First-principles data

Zn2SSe (space group P4/nmm) by DFT-PBEsol -> density of states within about 0.2 eV of the Fermi level 0.241 states/eV per atom
Cd3Hg3Be5ZnS12 (space group P31m), under biaxial strain of -4.5% in the (0001) plane by GLLB-SC -> hole mass (harmonic mean over directions) 0.475 m_e
MnRuAs (space group P-62m), -3% (0001) biaxial strain, out-of-plane dimension fixed by DFT-PBE -> density of states within about 0.2 eV of the Fermi level 0.548 states/eV per atom, spin polarisation near the Fermi level -6.34 %, largest spin moment on one atom 3.422 μB, mean in-plane stress, positive in tension -13.90 GPa
NaTaSO2 (space group P4/mmm) by DFT (r2SCAN) -> energy of formation -2.3 eV per atom
SnPbSTe (space group R3m) by rev-vdW-DF2 -> volume 29 Å³ per atom
B2NP (space group P3m1) by GFN1-xTB (tight binding) -> mean electron mass 0.74 electron masses
Al5Sb3Bi2 (space group R3m) by DFT-PBE -> energy of formation -0.1 eV per atom
magnesium metavanadate (space group C2/m), +1.6% uniaxial deformation along [100], cell otherwise fixed by DFT-PBEsol -> mean distance to the nearest neighbour 1.738 Å, shortest distance from Mg to its first shell of neighbours 2.041 Å, longest distance from Mg to its first shell of neighbours 2.185 Å
3C-SiC (space group F-43m), +1.2% uniaxial strain along [001] by GFN1-xTB (tight binding) -> mean electron mass 0.43 electron masses [experimental value: unstrained SiC (zincblende, F-43m): electron mass 0.31 m_e]
In3Al2Sb5 (space group C2), on the lattice of Ga3Al2Sb5 by DFT (r2SCAN) -> hole mass (harmonic mean over directions) 0.164 m_e
Pb2SSe (space group C2/m) by DFT (r2SCAN) -> shortest distance from S to its first shell of neighbours 2.999 Å, longest distance from S to its first shell of neighbours 3.022 Å
γ-MoC (space group P-6m2) by WC -> density of states within about 0.2 eV of the Fermi level 0.216 states/eV per atom, mean Fermi velocity 5.527 10⁵ m/s
RuRh (space group C2), under biaxial strain of +0.5% in the (010) plane by DFT (r2SCAN) -> lattice constant a 8.166 Å, lattice constant b 4.675 Å, lattice constant c 5.096 Å, density 12.33 g/cm³, mean distance to the nearest neighbour 2.659 Å, shortest distance from Ru to its first shell of neighbours 2.656 Å
CdPbSSe (space group R3m) by SevenNet-0 (machine-learned potential) -> shear modulus (Hill average) 16.81 GPa, Young's modulus (Hill average) 45.94 GPa, elastic constant C11 75.37 GPa, elastic constant C12 50.79 GPa, elastic constant C13 43.79 GPa, elastic constant C33 88.99 GPa
W2SSe3 (space group P-6m2), -1% uniaxial strain along [11-20] by DFT (LDA) -> volume 19 Å³ per atom
Zn2PCl (space group P-6m2) by r2SCAN+D3(BJ) -> energy of formation -0.4 eV per atom